monoclinic W$_3$S$_4$Se$_2$ [Cm, no. 8], two-dimensional (2D) nanosheet, 1 layer thick
functional: DFT-HSE06
remark: doubtful
ionization energy: 6.1 eV

triclinic ordered Hf$_{0.5}$Zr$_{0.5}$SnO$_4$ [P$\bar{1}$, no. 2]
functional: rSCAN
remark: doubtful: it includes the strain energy of another functional's geometry
ΔH$_f$: -2.9 eV per atom

trigonal NbW$_2$MoS$_8$ [P3m1, no. 156], neutral sulfur vacancy ($\mathrm{V_{S}}$) (site 5 of 8), 36 atoms per supercell
functional: r²SCAN+D3(BJ)
D(E) averaged from about 0.4 eV below to about 0.4 eV above E$_F$: 0.235 states/eV per atom

θ-aluminium oxide (001) [C2/m, no. 12], t$_{film}$ = 16.5 Å
functional: rigid-ion Morse (force field)
surface energy: 2.5 J m-2
lab value: Al2O3 (phase not stated): mean surface energy 0.9 J/m²

Hf$_2$SnS$_6$, two-dimensional (2D) nanosheet
functional: RPBE
ionization energy: 6.4 eV

orthorhombic zirconium diphosphide (ZrP$_2$) [Pnma, no. 62]
functional: MACE-MPA-0 (machine-learned potential)
ΔH$_f$: -0.9 eV per atom

cubic ordered Ge$_{2.5}$Si$_{0.5}$N$_4$ [F$\bar{4}$3m, no. 216], neutral nitrogen vacancy ($\mathrm{V_{N}}$) (next to 4 Ge), 28-atom supercell, elemental reference states
functional: DFT (LDA)
remark: doubtful: it includes the strain energy of another functional's geometry
formation energy: 3.0 eV

CrSiTe3, neutral Si-on-Cr antisite in a sheet, 30-atom cell
functional: DFT-PBE
thickness between the outermost atoms: 3.478 Å
mean radial shift ⟨Δr⟩ of the defect's first neighbours (negative if inward): 0.053 Å
greatest distance moved by any host atom: 0.058 Å

trigonal TiPtS$_2$Se$_2$ [P$\bar{3}$m1, no. 164], substitutional gallium impurity at the platinum site ($\mathrm{Ga_{Pt}}$), 1 in every 4 substituted
functional: vdW-DF-C09
D(E) averaged from about 0.4 eV below to about 0.4 eV above E$_F$: 0.288 states/eV per atom

hexagonal Rb$_3$Bi [P6$_3$/mmc, no. 194]
functional: WC
ΔH$_f$: -0.5 eV per atom

FeB-type hafnium monosilicide (100), t$_{film}$ = 3.4 Å
functional: DFT-PBE
E$_{vac}$ − E$_F$: 3.1 eV

antifluorite K2Se [Fm-3m]
functional: DFT (LDA)
longitudinal acoustic velocity (polycrystalline average): 3.608 km/s
polycrystalline transverse sound velocity: 1.917 km/s
elastic-constant Debye temperature T$_D$: 195.3 K